crystal  case  functional  remark  ⁷¹Ga quadrupole coupling C_Q (eQV_zz/h) [MHz]
amorphous InGaZnO4 of low density (4.75 g/cm³)  Ga atom (bonded to 4 O; 2.95 Å from the defect) at interstitial H (charge -1; as a hydroxyl; nearest metals Zn at 2.6 Å, In at 2.7 Å, Ga at 2.7 Å, Zn at 2.8 Å and Ga at 2.9 Å)  LAK on r2SCAN geometries  such values missed their lab check; a learned potential made the glass; metals trap two of the electrons, and in HSE06 such forms are almost never as stable as charge +1; includes a lasting rearrangement of the glass; the sign means little, as η is near 1  -21.7